According to HSE06, aluminum-site arsenic (As_{Al}) in sapphire (aluminum oxide) (in its lowest form at each charge) (remark: the supercell may bias an open shell's anisotropy; not checked against measurements) has a defect level E(0/-1) − Ev, hydrostatic strain with ΔV/V₀ = -1.5% of 6.162 eV, a defect level E(0/-1) − Ev, hydrostatic strain with ΔV/V₀ = +1.5% of 5.994 eV, an ε(0/-1) − E_VBM at -2% biaxial (001) strain of 6.295 eV, an ε(0/-1) − E_VBM at +2% biaxial (001) strain of 5.685 eV, a (0/-1) charge transition level above the VBM at -1% strain under uniaxial stress along [100] of 6.111 eV and a (0/-1) charge transition level above the VBM at +1% strain under uniaxial stress along [100] of 6.006 eV.
At the r²SCAN+rVV10 level, InMe3 adsorbed on bare monoclinic HfO2(-111) (coverage 0.76 per nm², intact) shows a sum of the net atomic Bader charges over the adsorbate of 0.01 e and a VL shift upon adsorption of -0.12 eV.
At the PBEsol ΔSCF on r²SCAN+rVV10 geometries level, a C atom (bonded to 2 Ru and 2 Al of the surface) of reacted CF (split into C (on Al and Ru) and F (on Al and Ru)) on bare RuAl(110) (coverage 1.00 per nm²) (remark: not checked against measurements; other products may be lower) shows a C 1s binding energy shift relative to C bonded to 4 H in gas-phase CH4, with the work function of the adsorbate-free surface added of -2.47 eV.
At the r2SCAN level, interstitial C next to interstitial H in 4H-SiC (P63mc) (4H polytype, charge +1, on the C site with 4 Si at 1.88 to 1.90 Å) shows an average net Bader charge of 2 carbon atoms at a distance of 2.7 Å from the defect centre of -2.70 e, a net Bader charge of one carbon atom located 3.2 Å from the centre of the defect of -2.72 e, an average net Bader charge of 3 carbon atoms at a distance of 3.3 Å from the defect centre of -2.73 e, a net Bader charge of one silicon atom located 3.3 Å from the centre of the defect of 2.77 e and a net Bader charge of one carbon atom located 4.1 Å from the centre of the defect of -2.73 e.